Computed values

Calculations on rhombohedral Nb3CP2 in R32 with PET-OMat-S (machine-learned potential) yield a VRH shear modulus G of 99.58 GPa, a Hill Young's modulus EH of 256.0 GPa, an elastic stiffness coefficient c11 of 286.9 GPa, an elastic stiffness coefficient c12 of 118.4 GPa, an elastic stiffness coefficient c13 of 157.3 GPa and an elastic stiffness coefficient c33 of 380.9 GPa.